HSE predicts that AgCdGaTe$_3$ in No. 9 (temperature: 300) has a largest principal value of the lattice thermal conductivity tensor at 300 K (HSE06, phonon BTE) of 2.08 W m⁻¹ K⁻¹, a mean lattice contribution to the thermal conductivity at 300 K with all elements monoisotopic (Boltzmann equation, HSE06) of 2.00 W m⁻¹ K⁻¹, a 4ph share of the total scattering rate of heat-carrying phonons at 300 K (HSE06 phonon BTE) of 18.0 %, a phonon MFP at 50% of cumulative κ$_L$ at 300 K from the HSE06 Boltzmann transport equation of 137.6 nm, a 300 K lattice thermal conductivity (LTC) along a from the Peierls–Boltzmann equation using HSE06 of 2.02 W m⁻¹ K⁻¹ and a κ$_{lat}$ along the b axis at 300 K from the phonon Boltzmann equation in HSE06 of 1.89 W m⁻¹ K⁻¹.
DD-r²SCANH with spin-orbit coupling predicts that GeTeS in No. 14 has a difference between the lowest direct and fundamental band gaps (E$_{dir}$ − E$_g$) in DD-r2SCANH of 0.22 eV.
HSE06 with spin-orbit coupling gives Bi2Ge3O9 in P63/m a calculated band-gap energy of 4.37 eV.
r²SCAN+D4, with independent particles gives Bi$_4$SeS$_2$ in No. 166 an optical constant k of the film at 248 nm of 2.71 and a Re(ñ) of the film at 248 nm of 1.06.
r²SCAN with the coupling to phonons gives Pr$_2$Ni$_2$In in No. 127 a r2SCAN Sommerfeld coefficient of 11.46 mJ/(mol K²).
r²SCAN predicts that LiCu$_2$Si in No. 225 has a r2SCAN electron-phonon resistivity at 300 K in the lowest-resistivity direction, including any SOC correction of 5.39 μΩ-cm.
r²SCAN gives CaAgSn in Pnma a formation energy from the elements of -0.54 eV per atom.
HSE06, of the electrons alone, at long wavelengths gives monoclinic GaAlO$_3$ a birefringence of 0.043 and a refractive index of 1.800.
Boltzmann equation in r²SCAN gives kesterite-type Cu$_2$ZnSiTe$_4$ (temperature: 300) a direction-averaged lattice contribution to the thermal conductivity at 300 K from Boltzmann transport theory at the r2SCAN level of 7.89 W m⁻¹ K⁻¹, a r2SCAN BTE phonon thermal conductivity κ$_{ph}$ in the direction of poorest heat conduction at 300 K of 7.82 W m⁻¹ K⁻¹, a κ$_{ph}$ anisotropy ratio (max/min, 300 K, r2SCAN-BTE) of 1.01 and a r2SCAN average phonon linewidth-to-frequency ratio at 300 K of 1.1 %.
r²SCAN gives a Sr$_4$RuO$_6$(11$\bar{2}$0) slab in No. 167 an E$_{vac}$ − E$_{VBM}$ of 2.18 eV.
r²SCAN predicts that a 2H-gallium antimonide(21$\bar{3}$0) slab has a surface energy of 0.50 J/m2.
Boltzmann equation in the hybrid HSE06 gives ytterbium telluride (YbTe) in No. 225 a κ$_C$/(κ$_P$ + κ$_C$) at 300 K (phonon BTE, HSE06) of 0.55 %, a lattice thermal conductivity anisotropy ratio κ$_{max}$/κ$_{min}$ at 300 K (BTE, HSE06) of 1.00, a HSE06 Boltzmann-transport lattice thermal conductivity κ$_l$ along the poorest-conducting direction at 300 K of 6.97 W m⁻¹ K⁻¹, a mean relative phonon linewidth at 300 K (BTE, HSE06) of 1.00 % and a HSE06 lattice thermal conductivity κ$_{lat}$ at 300 K, averaged over x, y and z of 7 W m⁻¹ K⁻¹. Measurements on it find a thermal conductivity of 2.01 W/(m K) (300 K, lattice part, approximate).
r²SCAN predicts that a NaLi$_2$Ag$_2$(100) slab in No. 123 has a vacuum work function of 2.58 eV.
r²SCAN predicts that Ti$_3$Ge in No. 63 has a volumetric mass density of 5.60 g/cm^3, a decomposition energy (negative if stable) of 47 meV per atom, a cohesion energy of 4.94 eV per atom and a D(E$_F$) of 0.48 per eV per atom.
r²SCAN predicts that Ba$_8$Ta$_7$O$_{24}$ in No. 156 has a volume of 14.4 Å³ per atom.
evGW0 from r²SCAN gives InSiO$_3$ in No. 162 a smallest direct gap from eigenvalue self-consistent GW0 of 4.57 eV.